β-phase ZrF₄(100), ligand transfer F* + CH3COCl → Cl* + CH3COF, which hands Cl to a top Zr atom (originally bonded to 6 F), surface area of 1.54 nm² per cell by HSE06-D3(BJ)//r2SCAN+rVV10 (remark: not checked against measurements) -> adsorption energy E_ads prior to reaction, with negative values for exothermic adsorption -1.18 eV, net reaction energy including product desorption, relative to the separated reactants 0.02 eV, reaction energy from the separated reactants to the adsorbed products, before desorption -0.27 eV, E_des(product) 0.28 eV
PtSi (Pnma, no. 62), unsupported (010) film with a thickness of 1.45 nm, made, number of atomic layers: 8, T: 300 K, transport axis: [100] by PBEsol + non-self-consistent spin-orbit coupling on rescaled r2SCAN geometries (remark: not checked against measurements) -> Sharvin conductance per unit width 7.79 G₀/nm, area-specific ballistic conductance G_bal/A 0.420 ×10¹⁵ S/m², per-area ballistic conductance ratio (G/A)/(G/A)_bulk 0.931, σ/σ_bulk (same constant τ) 0.567